DFT results

According to rev-vdW-DF2//r2SCAN+rVV10, the reaction Hf(NMe2)4 → C8H23HfN4* + H* (by C-H scission; Hf(NMe2)4 = tetrakis(dimethylamido)hafnium) at a full inhibitor layer of (dimethylamino)trimethylsilane (bound by SiMe3(NMe2) → SiC5H14N* + ½ H2; 2.2 per nm²) on clean (10$\bar{1}$0) facet of Ru (0.92 nm² surface unit cell) (remark: not checked against measurements; crowded by its periodic images; its electronic state is in doubt; r2SCAN+rVV10's magnetism here may be an artefact) has an activation barrier from the adsorbed state of 0.86 eV.

According to rev-vdW-DF2//r2SCAN+rVV10, the reaction Hf(MeCp)2Me2 → C14H19Hf* + H* (by C-H scission, on the surface's metal atoms; Hf(MeCp)2Me2 = dimethylbis(methylcyclopentadienyl)hafnium) on bare TiN(100) (1.78 nm² cell) (remark: r2SCAN+rVV10 missed its lab check on barriers) has an activation barrier from the adsorbed state of 1.54 eV and a transition-state energy referenced to the reactants at infinite separation of 0.56 eV.

At the r2SCAN+rVV10 level, the reaction O-H* + Ru(PhEt)(Et-chd) → O-Ru(PhEt)(Et-chd·H)* (Ru(PhEt)(Et-chd) = (1-ethyl-1,4-cyclohexadiene)(ethylbenzene)ruthenium) on α-cristobalite SiO2(101) with 4.9 single silanols per nm² (1.63 nm² cell) (remark: this method missed its lab check on barriers; a lower path may exist) shows an activation barrier from the adsorbed state of 0.98 eV and a transition-state energy referenced to the reactants at infinite separation of -0.03 eV.

According to optB88-vdW//r2SCAN+rVV10, the reaction MoF6 → MoF5* + F* (opening one of the surface's Si-N bonds) on β-Si$_{3}$N$_{4}$(0001) with Si-H and NH surface densities of 6.0 and 6.0 nm⁻² (1.50 nm² surface unit cell) (remark: r2SCAN+rVV10 missed its lab check on barriers; includes a rearrangement of the surface; the adsorbed molecule has a nearly broken bond; the path was followed in a higher electronic state) has an activation barrier from the adsorbed state of 2.78 eV.

According to optB88-vdW//r2SCAN+rVV10, the reaction MoO2(acac)2 → MoO(acac)2* + O* (MoO2(acac)2 = bis(acetylacetonato)dioxomolybdenum) on clean (111) facet of Pt (1.67 nm² surface unit cell) (remark: r2SCAN+rVV10 missed its lab check on barriers; a higher saddle may lie on the way; an unconfirmed saddle; its electronic state is in doubt) has an activation barrier from the adsorbed state of 1.04 eV and a transition-state energy referenced to the reactants at infinite separation of -0.68 eV.

According to r2SCAN+rVV10, the reaction Ru(PhEt)(Et-chd) → RuC8H12* + C8H10* (Ru(PhEt)(Et-chd) = (1-ethyl-1,4-cyclohexadiene)(ethylbenzene)ruthenium) on clean (111) facet of Cu (1.48 nm² surface unit cell) (remark: this method missed its lab check on barriers; an approximate top, which may be no true saddle) has an activation barrier from the adsorbed state of 0.85 eV and a transition-state energy referenced to the reactants at infinite separation of -0.44 eV.

At the r2SCAN+rVV10 level, the reaction O-[C4H12NSi]* + Hf(OiPr)4 → O-Hf(OiPr)3* + [C4H12NSi]OiPr (Hf(OiPr)4 = tetraisopropoxohafnium) at a full inhibitor layer of bis(dimethylamino)dimethylsilane (bound by SiMe2(NMe2)2 + H* → SiC4H12N* + C2H7N; 1.7 per nm²), less one molecule per cell, on OH-terminated amorphous HfO$_{2}$ (6.7 OH nm⁻²) (1.19 nm² surface unit cell) (remark: not checked against measurements; crowded by its periodic images; one patch of a glass that a learned potential made) shows an activation barrier from the adsorbed state of 1.51 eV.

According to optB88-vdW//r2SCAN+rVV10, the reaction Mo(cht)(CO)2* + H2 → Mo(cht)(CO)(H2)* + CO on non-crystalline Ta$_{2}$O$_{5}$ (OH coverage 4.7 nm⁻²) carrying the Mo(cht)(CO)$_{2}$* fragment of Mo(cht)(CO)$_{3}$ → Mo(cht)(CO)$_{2}$* + CO (1.27 nm² surface unit cell) (remark: not checked against measurements; one patch of a glass that a learned potential made; the ligand could probably leave far faster unaided; the slab has a lower form) has an activation barrier from the adsorbed state of 1.78 eV and a transition-state energy referenced to the reactants at infinite separation of 1.65 eV.

According to rev-vdW-DF2//r2SCAN+rVV10, the reaction C2H3O2* + H2 → AcOH + H* at a full inhibitor layer of acetic acid (bound by AcOH + OH* → C2H3O2* + H2O; 3.8 per nm²) on disordered RuO$_{2}$ layer on Ru(0001), with 3.8 OH per nm² (a model of ruthenium's native oxide) (1.57 nm² surface unit cell) (remark: r2SCAN+rVV10 missed its lab check on layers' densities and losses; its electronic state is in doubt; one patch of a glass that a learned potential made) has an activation barrier from the adsorbed state of 0.79 eV, a transition-state energy referenced to the reactants at infinite separation of 0.67 eV, an E(adsorbed products) − E(separated reactants) of 0.66 eV, a ΔE$_{r}$ for non-interacting reactants going to non-interacting products of 1.16 eV and a by-product desorption energy of 0.50 eV.

At the optB88-vdW//r2SCAN+rVV10 level, the reaction MoF6 → MoF5* + F* on GaN(0001) with 3/4 ML OH and 1/4 ML H$_{2}$O on the top-layer Ga atoms (1.05 nm² surface unit cell) (remark: r2SCAN+rVV10 missed its lab check on barriers; includes a surface proton's move; other bonds change too; the polar slab has an unscreened field; the saddle may be that of another motion; the slab has a lower form) shows an activation barrier from the adsorbed state of 1.20 eV.

At the r2SCAN+rVV10 level, the reaction MoO2Br* + H2 → MoHOBr(OH)* on Cu$_{2}$O(100) (5.6 bridging OH/nm², a model of copper's native oxide) after O-H* + MoO$_{2}$Br$_{2}$ → O-MoO$_{2}$Br* + HBr, with its product in place (1.43 nm² surface unit cell) (remark: not checked against measurements; a lower path may exist; the path was followed in a higher electronic state) shows an activation barrier from the adsorbed state of 1.49 eV and a transition-state energy referenced to the reactants at infinite separation of 1.39 eV.

According to HSE06-D3(BJ)//r2SCAN+rVV10, the reaction MoH2(C5H5)* + H2 → MoH3* + CpH on amorphous Al2O3 with 7.2 OH per nm², carrying the product of O-H* + MoCp2H2 → O-MoH2(C5H5)* + CpH (1.11 nm² surface unit cell) (remark: not checked against measurements; a lower path may exist; a spin crossing wasn't calculated; one patch of a glass that a learned potential made; the slab has a lower form) has an activation barrier from the adsorbed state of 1.48 eV and a transition-state energy referenced to the reactants at infinite separation of 1.36 eV.

According to r2SCAN+rVV10, the reaction C2F3O* + H2O → C2HF3O + OH* at a full inhibitor layer of CF3COOH (bound by CF3COOH → C2OF3* + O* + ½ H2; 3.4 per nm²) on bare W(110) (1.48 nm² cell) (remark: this method missed its lab check on layers' densities and losses) has an activation barrier from the adsorbed state of 0.79 eV, a transition-state energy referenced to the reactants at infinite separation of -0.12 eV, an E(adsorbed products) − E(separated reactants) of -0.74 eV, a ΔE$_{r}$ for non-interacting reactants going to non-interacting products of 0.87 eV, a reaction energy between isolated reactants and isolated products, surface annealed of 0.79 eV and a by-product desorption energy of 1.61 eV.

According to optB88-vdW//r2SCAN+rVV10, the reaction C6H11* + H2O → C6H12O + H* at a full inhibitor layer of 3-hexyne (bound by hexyne + H* → C6H11*; 2.7 per nm²) on amorphous WO3 with 4.1 OH per nm² (a model of tungsten's native oxide) (1.46 nm² cell) (remark: r2SCAN+rVV10 missed its lab check on layers' densities and losses; an approximate top, which may be no true saddle; one patch of a glass that a learned potential made) has an activation barrier from the adsorbed state of 2.19 eV and a transition-state energy referenced to the reactants at infinite separation of 1.73 eV.

According to rev-vdW-DF2//r2SCAN+rVV10, the reaction N-H* + RuCp2 → N-Ru(C5H5)* + CpH (RuCp2 = bis(cyclopentadienyl)ruthenium) on Si(100)-(2×1) with one Si–NH$_{2}$ and one Si–H per dimer and all Si–NH$_{2}$ sites along the same edge of the row (1.18 nm² surface unit cell) (remark: r2SCAN+rVV10 missed its lab check on barriers; a higher saddle may lie on the way) has an activation barrier from the adsorbed state of 2.19 eV and a transition-state energy referenced to the reactants at infinite separation of 1.57 eV.

According to rev-vdW-DF2//r2SCAN+rVV10, the reaction [C2H3O2]* + CoCp2 → C5H5* + [C2H3O2]Co(C5H5)* (CoCp2 = bis(cyclopentadienyl)cobalt) at a full inhibitor layer of acetic acid (bound by AcOH → C2H3O2* + ½ H2; 6.8 per nm²), less one molecule per cell, on clean (0001) facet of Co (1.47 nm² surface unit cell) (remark: not checked against measurements; an unconfirmed saddle; its electronic state is in doubt) has an activation barrier from the adsorbed state of 1.77 eV.

According to optB88-vdW//r2SCAN+rVV10, the reaction Ru(CO)3(chd·H)* + H2 → RuH(CO)3* + chd·H2 on amorphous TiO2 with 4.1 OH per nm², carrying the product of O-H* + Ru(chd)(CO)3 → O-Ru(CO)3(chd·H)* (1.46 nm² surface unit cell) (remark: not checked against measurements; one patch of a glass that a learned potential made) has an activation barrier from the adsorbed state of 1.17 eV, a transition-state energy referenced to the reactants at infinite separation of 1.04 eV, an E(adsorbed products) − E(separated reactants) of 0.24 eV, a ΔE$_{r}$ for non-interacting reactants going to non-interacting products of 1.15 eV, a reaction energy between isolated reactants and isolated products, surface annealed of 0.47 eV and a by-product desorption energy of 0.91 eV.

According to optB88-vdW//r2SCAN+rVV10, the reaction Hacac → acac* + H* (by O-H scission, with the H going to the surface's N; Hacac = acetylacetone (enol)) on clean distorted cubic-phase TaN(100) (1.54 nm² surface unit cell) (remark: r2SCAN+rVV10 missed its lab check on barriers; a lower path may exist; a structure isn't fully relaxed; its electronic state is in doubt; the ideal slab's distortion is peculiar to this cell) has an activation barrier from the adsorbed state of 1.38 eV and a transition-state energy referenced to the reactants at infinite separation of -1.78 eV.

At the r2SCAN+rVV10 level, the reaction SiMe3(NMe2) → SiMe3* + NMe2* (SiMe3(NMe2) = (dimethylamino)trimethylsilane) on clean (110) facet of Ta (1.23 nm² surface unit cell) (remark: this method missed its lab check on barriers; a higher saddle may lie on the way; an unconfirmed saddle) shows an activation barrier from the adsorbed state of 0.50 eV and a transition-state energy referenced to the reactants at infinite separation of -0.71 eV.

According to r2SCAN+rVV10, the reaction Ru(tmm)(CO)3 → Ru(tmm)(CO)2* + CO (Ru(tmm)(CO)3 = tricarbonyl(trimethylenemethane)ruthenium) on rutile SnO$_{2}$(110) with 4.7 nm⁻² terminal OH and 4.7 nm⁻² bridging OH (1.29 nm² surface unit cell) (remark: this method missed its lab check on barriers; sensitive to the slab's thickness) has an activation barrier from the adsorbed state of 1.66 eV and a transition-state energy referenced to the reactants at infinite separation of 1.10 eV.

According to rev-vdW-DF2//r2SCAN+rVV10, the reaction Si-H* + MoO2Cl2 → Si-(MoO2Cl2·H)* on Si$_{0.5}$Ge$_{0.5}$(100)-2×1 surface with one hydrogen atom bonded to each end of every dimer (1.22 nm² surface unit cell) (remark: r2SCAN+rVV10 missed its lab check on barriers; one random arrangement of the alloy) has an activation barrier from the adsorbed state of 0.58 eV and a transition-state energy referenced to the reactants at infinite separation of 0.20 eV.

According to rev-vdW-DF2//r2SCAN+rVV10, the reaction C3H4F3S* → C3H4F3* + S* at a full inhibitor layer of CF3C2H4SH (bound by CF3C2H4SH → C3H4SF3* + ½ H2; 5.9 per nm²) on clean (110) facet of Mo (1.54 nm² surface unit cell) (remark: r2SCAN+rVV10 missed its lab check on layers' densities and losses; the top and products are at different molecules of the layer) has an E$_{a}$ of 0.58 eV.

According to optB88-vdW//r2SCAN+rVV10, the reaction RuCp2 → C10H9Ru* + H* (by C-H scission, and then H2O leaves to the gas, taking the surface's OH with it; RuCp2 = bis(cyclopentadienyl)ruthenium) on amorphous MoO$_{3}$ with 4.1 OH/nm² (model of the native oxide on Mo) (1.46 nm² surface unit cell) (remark: r2SCAN+rVV10 missed its lab check on barriers; a lower path may exist; a spin crossing wasn't calculated; a structure isn't fully relaxed; an electron probably moves on adsorption; from a constrained structure, not a true saddle; its electronic state is in doubt; one patch of a glass that a learned potential made; the adsorbed molecule is an ion; the path was followed in a higher electronic state) has an activation barrier from the adsorbed state of 1.43 eV.

According to r2SCAN+rVV10, the reaction O-H* + Mo(PhEt)2 → O-Mo(PhEt)(PhEt·H)* (Mo(PhEt)2 = bis(ethylbenzene)molybdenum) on wurtzite CoO(0001) with 5.7 bridging OH per nm² (a model of native cobalt oxide) (1.40 nm² surface unit cell) (remark: this method missed its lab check on barriers; a lower path may exist) has an activation barrier from the adsorbed state of 1.71 eV and a transition-state energy referenced to the reactants at infinite separation of 0.59 eV.

According to HSE06-D3(BJ)//r2SCAN+rVV10, the reaction Ru(acac)3 → Ru(acac)2* + acac* (Ru(acac)3 = tris(acetylacetonato)ruthenium) on hydroxylated monoclinic ZrO$_{2}$($\bar{1}$11) facet bearing 4.5 bridging OH groups per square nanometer (1.33 nm² surface unit cell) (remark: r2SCAN+rVV10 missed its lab check on barriers; a lower, reacted state exists) has an activation barrier from the adsorbed state of 0.97 eV.